NaBiCl₄ (sodium bismuth chloride) (space group I4₁/a, tetragonal)
functional: HSE06 hybrid DFT
calculated bandgap energy: 4.48 eV